Formula & Symmetry & Method & Remark & Result \\
\hline
MnP4O12 & P21/c & r2SCAN+U & - & magnetization 0.17 T \\
Y₂OI₃ & C2/m & r2SCAN+rVV10 & - & C46 -1.7 GPa \\
Y₂Zr₄Al₃C₃ & C2/c & r2SCAN & - & average Bader charge of Y 1.69 e; average Bader charge of Zr 1.55 e; average Bader charge of Al -1.05 e; average Bader charge of C -2.15 e \\
C₁₃H₁₆N₂O₄ & P1̄ & r2SCAN+rVV10 shifted to the HSE06 gap & - & n_∞ 1.81; clamped-ion dielectric permittivity ε(∞) 3.29; refractive index at a wavelength of 589 nm 1.97; birefringence in the long-wavelength limit 0.583; double refraction for 589 nm light 0.869; photon energy at which the direct absorption coefficient reaches 1 μm⁻¹ 2.68 eV \\
C₁₁H₁₀AuCl₄N & P1̄ & r2SCAN+rVV10 & - & calculated direct gap E_g^dir 1.08 eV; calculated band gap including spin-orbit coupling 1.12 eV \\
CsCd₄P₃ & P4/mmm & r2SCAN + SOC & - & spin splitting of the valence band 0.00 meV; valence-band spin-splitting constant 0.00 eV Å; spin-splitting energy ΔE (CB) 0.00 meV; spin-splitting parameter α of the conduction band 0.00 eV Å \\
TlH₂I & Pmmn & r2SCAN+rVV10 & - & CBM effective mass 0.43 mₑ \\
Sc₅ZrN₆ & C2/m & r2SCAN & - & occupation n_3d per Sc atom 1.5; scandium 3d band centre (filled states only, Fermi level at zero) -3.90 eV; occupation n_4d per Zr atom 2.2; zirconium 4d band centre (filled states only, Fermi level at zero) -4.43 eV; occupation n_2p per N atom 4.2; nitrogen 2p band centre (filled states only, Fermi level at zero) -4.03 eV \\
Pd₂CuAu₄ & C2/m & r2SCAN & - & ε_2 at 0.5 eV excluding the intraband (Drude) term 39; ε_2 at 0.75 eV excluding the intraband (Drude) term 19; ε_2 at 1 eV excluding the intraband (Drude) term 18; ε_2 at 1.25 eV excluding the intraband (Drude) term 18; ε_2 at 1.5 eV excluding the intraband (Drude) term 17; ε_2 at 2 eV excluding the intraband (Drude) term 14 \\
Tl₂ZnSnF₆ & R3̄ & r2SCAN + SOC & - & spin splitting of the valence band 0.00 meV; valence-band spin-splitting constant 0.00 eV Å; spin-splitting energy ΔE (CB) 0.00 meV; spin-splitting parameter α of the conduction band 0.00 eV Å \\
ZnGa4Sn & P6/mmm & r2SCAN & - & real permittivity ε′ at 633 nm -50; absorptive part ε_2 of the complex permittivity for 633 nm light 19 \\
Cs₂RbGe₂Br₇ & C2/m & r2SCAN+rVV10 & - & electron DOS mass m_de 0.63 mₑ; conduction-band effective DOS at 300 K 1.3e+19 cm^-3; splitting between the lowest and second-lowest conduction bands 0.00 eV; hole effective mass 0.22 mₑ; effective hole mass for density of states calculations 0.50 mₑ; effective density of states at the valence band edge at 300 K 8.9e+18 cm^-3 \\
PdPtTeO₆ & P3̄1c & r2SCAN shifted to the HSE06 gap & - & n_∞ 2.48; clamped-ion dielectric permittivity ε(∞) 6.15; refractive index at a wavelength of 589 nm 2.70; birefringence in the long-wavelength limit 0.120; double refraction for 589 nm light 0.082; photon energy at which the direct absorption coefficient reaches 1 μm⁻¹ 2.68 eV \\
CaCo₂GeAs & I4mm & r2SCAN & metallic, and in good metals electrons carry most of the heat & B/G 1.46; longitudinal wave speed c_L 5.26 km s⁻¹; transverse speed of sound 3.15 km s⁻¹; average sound speed v_avg 3.48 km s⁻¹; Θ_D 410 K; minimum phonon thermal conductivity 1.0 W/m-K \\
SrLa2RhO6 & P21/c & r2SCAN & - & bulk modulus 138 GPa \\
In5Se5Br & Pmn21 & HSE06 & - & calculated direct gap E_g^dir 1.33 eV; calculated band gap including spin-orbit coupling 1.15 eV \\
Sc₃SeBr₄Cl₃ & P3m1 & r2SCAN+rVV10 & - & average Bader charge of Sc 1.91 e; average Bader charge of Se -1.03 e; average Bader charge of Br -0.66 e; average Bader charge of Cl -0.69 e \\
Sc₂Pd₅Ag & Pbam & r2SCAN & - & principal EFG component V_zz at the Sc site -0.34 ×10²¹ V/m²; electric field gradient asymmetry η at the scandium nucleus 0.29; abs(C_Q) for Sc 1.82 MHz; Sc NQR frequency ν_NQR (highest line) 0.386 MHz; principal EFG component V_zz at the Ag site -6.76 ×10²¹ V/m²; electric field gradient asymmetry η at the silver nucleus 0.17 \\
Na₄PdGeO₆ & C2 & r2SCAN & - & CBM effective mass 4.10 mₑ \\
SrZn2(AsO4)2 & P21/c & r2SCAN & - & average Bader charge of Sr 1.72 e; average Bader charge of Zn 1.37 e; average Bader charge of As 2.83 e; average Bader charge of O -1.27 e \\
MgCr₃Am₄O₁₂ & P1̄ & r2SCAN+U & - & Cr spin moment magnitude (with SOC) 2.34 μB; Am spin moment magnitude (with SOC) 5.08 μB; total m_s (with SOC) 25.38 μB per formula unit \\
C₁₈H₁₄BrN₃O₂ & P1̄ & r2SCAN+rVV10 shifted to the HSE06 gap & - & n_∞ 1.95; clamped-ion dielectric permittivity ε(∞) 3.82; refractive index at a wavelength of 589 nm 2.24; birefringence in the long-wavelength limit 0.579; double refraction for 589 nm light 1.132; photon energy at which the direct absorption coefficient reaches 1 μm⁻¹ 2.36 eV \\
Ca2MnRuO6 & P21/c & r2SCAN+U & - & E_form -2.37 eV/atom \\
TlPbNpBr₆ & Cc & r2SCAN+rVV10 shifted to the HSE06 gap & - & photon energy at which the direct absorption coefficient reaches 1 μm⁻¹ 3.51 eV; calculated absorption onset relative to the band gap 0.29 eV; photon energy at which the direct absorption coefficient reaches 10 μm⁻¹ 5.39 eV; direct absorption coefficient at 589 nm 0.00 per μm; ideal solar cell efficiency η (thickness L = 0.5 μm, direct absorption) 1.2 % \\